- HfMn3Fe3Si5Ge in P1: DFT-PBEsol (remark: not the ground state) density of states within about 0.4 eV of the Fermi energy 0.694 states/eV per atom, degree of spin polarisation around EF -18.81 %, maximum local spin moment 1.517 μ_B, mixing energy relative to HfMn3Fe3Ge6 and HfMn3Fe3Si6 in the P2 structure 5.811 meV per atom
- Sn5C3 in P-43m, Bi substituting for Sn (4-fold site), 1 out of 20: optB86b-vdW density of states within about 0.4 eV of the Fermi energy 0.267 states/eV per atom
- Ni4MgMnSn2 in P4/mmm: DFT-r2SCAN density of states within about 0.4 eV of the Fermi energy 0.532 states/eV per atom, degree of spin polarisation around EF -18.55 %, maximum local spin moment 3.919 μ_B
- PdSe in P-3m1: DFT-PBEsol density of states within about 0.4 eV of the Fermi energy 0.524 states/eV per atom
- ordered W0.5Mo0.5N in P3m1, neutral missing Mo atom (site 1 of 2), 32 atoms/cell: DFT (LDA) density of states within about 0.4 eV of the Fermi energy 0.347 states/eV per atom
- RuBr3 in P6_3/mcm, S substituting for Br, 1 out of 18: r2SCAN+rVV10 density of states within about 0.4 eV of the Fermi energy 0.574 states/eV per atom
- LiCdC12 in P6/mmm: DFT-PBEsol density of states within about 0.4 eV of the Fermi energy 0.131 states/eV per atom
- CsO2 in I4/mmm, neutral missing Cs atom, -2% biaxial strain in the (001) plane, 24-atom supercell: DFT (LDA) density of states within about 0.4 eV of the Fermi energy 1.505 states/eV per atom